r2SCAN+U run on Mo₂O₇Si₂ (space group P2₁/c, monoclinic) finished: largest atomic magnetic moment = 1.68 Bohr magnetons, saturation magnetization = 0.00 T
r2SCAN+rVV10 run on MgSnSe (space group P4/nmm) finished: cell volume per atom = 24 Å3/atom